Ba2SrTi3O9 (space group Pmm2), v_O⁰ center (site 5 of 6), 30-atom cell by PBE (remark: doubtful: the moment doesn't fit the electron count, so bands are partly filled on this k-mesh) => total spin magnetic moment of the cell 1.433 Bohr magnetons, maximum local spin moment 0.184 Bohr magnetons